Computed values

* In4Ga2As5Sb in P2, Zn substituting for In, 1 in 8: r2SCAN meta-GGA lattice parameter along the a axis 5.950 Å, length of lattice vector b 5.954 Å, unit-cell parameter c 9.590 Å, ⟨d_NN⟩ (dopant site, 4-fold coordination) 2.510 Å, ΔV/V (per-atom volumes) -2.255 %
* orthorhombic beryllium silicon nitride in Pna2_1, substitutional molybdenum impurity at the silicon site, 1 of 8 replaced: r2SCAN meta-GGA ΔE_sub 4.86 eV
* Cd6S5Se in P-4m2: AK13 calculated max. energy gap near E_F 2.547 eV, calculated energy gap between occupied and unoccupied states 2.547 eV
* Sc3Co2Pd in P4/mmm, substitutional aluminum impurity at the cobalt site, 1 of 8 replaced: DFT (PBEsol) D(E) averaged from about 0.4 eV below to about 0.4 eV above E_F 0.590 states/eV per atom, spin polarisation in the vicinity of the Fermi level 4.92 %, largest on-site spin moment 0.643 Bohr magnetons